First-principles data

With r²SCAN, we obtain for the (10-10) surface of FeGa2Al6 [P-62m] (18.2 Å film) a mean NN distance of 2.514 Å, a height difference between the highest and lowest nuclei in the film of 16.59 Å and a minimum interatomic distance of 2.424 Å. Calculations on SrCu [Pnma] with PBEsol yield a D(E) averaged from about 0.4 eV below to about 0.4 eV above EF of 0.553 states/eV per atom. Calculations on Ca4Al2N [I4_1/amd] with LDA (remark: doubtful: it includes the strain energy of another functional's geometry) yield an E_form of -0.60 eV/atom. Calculations on La2Ag3InAl4 [P-4m2] with HSE03 yield a D(E) averaged from about 0.4 eV below to about 0.4 eV above EF of 0.403 states/eV per atom. With r2SCAN+D4, we obtain for a freestanding sheet of InGa3TeSe3 [Cm] (2-layer slab) a directionally averaged hole effective mass (harmonic mean) of 0.255 m0. Calculations on a (101) slab of FeCo3Ga2 [P4/mmm] (5.4 Å thick film) with HISS yield a D(E) averaged from about 0.2 eV below to about 0.2 eV above EF of 0.245 states/eV per atom, a spin polarization near EF of 22.96 % and a largest on-site spin moment of 3.317 μB. Calculations on a (001) slab of KTlCl4 [I4_1/a] (15.1 Å thick film) with mBEEF yield a computed direct band gap of 3.069 eV. Calculations on a (11-20) slab of IrCo [P-6m2] (6.6 Å thick film) with r2SCAN+rVV10 yield a computed VBM–CBM gap of 0.00 eV. With vdW-DF3-opt1, we obtain for a (010) slab of NbRu2NiAl2 [Amm2] (4.2 Å thick film) a computed VBM–CBM gap of 0.00 eV. With HSEsol, we obtain for the La_Ba^{×} defect in BaLaO [P4/nmm] (periodic cell with 24 atoms) a D(E) averaged from about 0.4 eV below to about 0.4 eV above EF of 0.918 states/eV per atom. Calculations on Zr substituting for W (12-fold site) in W [Pm-3n] (1 in 32) with GAM (remark: doubtful: it includes the strain energy of another functional's geometry) yield an energy of substitution of 1.57 eV. With SOGGA, we obtain for BaMg2AgIn [Fmm2] a D(E) averaged from about 0.4 eV below to about 0.4 eV above EF of 0.718 states/eV per atom.